Task: estimate the optB88-vdW//rev-vdW-DF2 result for the reaction SiH2Cl2* → SiHCl2* + H* on Ru/Si-terminated CsCl-type RuSi(110) (remark: not checked against measurements).
Answer: energy change of the surface reaction, each species adsorbed on its own -0.08 eV

Task: estimate the optB88-vdW//rev-vdW-DF2 result for the conversion of adsorbed CH2C(C)CH and adsorbed oxygen into adsorbed CH2C(C)C and adsorbed OH on Ru(10-15) (remark: not checked against measurements).
Answer: energy change of the surface reaction, each species adsorbed on its own 0.36 eV

Task: estimate the r2SCAN+rVV10//rev-vdW-DF2 result for Al(CH3CH(CH2)CH3)Cl2* → AlCl2* + CH3CH(CH2)CH3* on the Al-terminated RuAl(100) surface (remark: this method puts whole depositions too far uphill).
Answer: energy change of the surface reaction, each species adsorbed on its own 0.83 eV

Q: What does r2SCAN+rVV10//rev-vdW-DF2 give for the isomerization of cyclic C5* to CCCCC* over Mo(321) (ring-C5: a ring of bare carbon atoms) (remark: not checked against measurements)?
A: The energy change of the surface reaction, each species adsorbed on its own is -2.02 eV.

Task: estimate the HSE06-D3(BJ)//r2SCAN+rVV10 result for the reaction [C2H3O2]* + Ru(EtCp)2 → EtCp* + [C2H3O2]Ru(EtCp)* (Ru(EtCp)2 = bis(ethylcyclopentadienyl)ruthenium) at a full inhibitor layer of acetic acid (bound by AcOH + OH* → C2H3O2* + H2O; 5.6 per nm²), less one molecule per cell, on Cu2O(100) slab with 5.6 bridge-bonded OH per nm² (native Cu oxide model) (lateral cell area: 1.43 nm²) (remark: not checked against measurements).
Answer: reaction energy before product desorption, relative to the separated reactants 2.44 eV

Q: What does r2SCAN+rVV10//rev-vdW-DF2 give for C2H5(a) → CH3(a) + CH2(a) on the rhodium (211) surface (remark: not checked against measurements; the slab's lower magnetic state isn't used)?
A: The energy change of the surface reaction, each species adsorbed on its own is -0.09 eV.

Task: estimate the r2SCAN+rVV10//rev-vdW-DF2 result for the elementary step CH2C* + * → CHC* + H* on Co(0001) (remark: not checked against measurements).
Answer: energy change of the surface reaction, each species adsorbed on its own -0.42 eV

Q: What does rev-vdW-DF2 give for the reaction OH* → H* + O* on Si-terminated ZrSi2(021) (axes c < a < b) (remark: not checked against measurements)?
A: The energy change of the surface reaction, each species adsorbed on its own is -0.61 eV.

Q: What does optB88-vdW//rev-vdW-DF2 give for the reaction CH3NC(CH2)NCH3* → CH3NCCH2* + CH3N* on Si-terminated IrSi(011) (axes b < a < c) (remark: not checked against measurements)?
A: The energy change of the surface reaction, each species adsorbed on its own is 0.34 eV.

Task: estimate the rev-vdW-DF2//r2SCAN+rVV10 result for the reaction [C11H19O2]* + HfCp(NMe2)3 → NMe2* + [C11H19O2]Hf(C5H5)(NMe2)2* (HfCp(NMe2)3 = (cyclopentadienyl)tris(dimethylamido)hafnium) at a full inhibitor layer of 2,2,6,6-tetramethyl-3,5-heptanedione (enol) (bound by Hthd + OH* → C11H19O2* + H2O; 1.7 per nm²), less one molecule per cell, on amorphous HfO2 surface bearing 6.7 OH groups per nm² (lateral cell area: 1.19 nm²) (remark: not checked against measurements; a product has no bond to the surface, and might desorb; one patch of a glass that a learned potential made).
Answer: reaction energy before product desorption, relative to the separated reactants -0.32 eV

Task: estimate the RPBE//r2SCAN+rVV10 result for the etch step *WI3 + *I → WI4(g) (the W is an adatom, and takes I from the terrace) on W(110) with 3.5 I per nm² on its terrace (1.13 nm² cell) (remark: not checked against measurements; other bonds change too; the open-shell product is less sure).
Answer: energy change of reaction through to fully separated products 4.02 eV and product desorption energy 3.81 eV

Q: What does r2SCAN+rVV10//rev-vdW-DF2 give for the reaction TiHCpCl2* + H* → TiCpCl2* + H2* on Al-terminated γ-TiAl(110) (remark: this method puts whole depositions too far uphill; the energy of spin polarization is rev-vdW-DF2's; the slab's lower magnetic state isn't used)?
A: The energy change of the surface reaction, each species adsorbed on its own is 0.98 eV.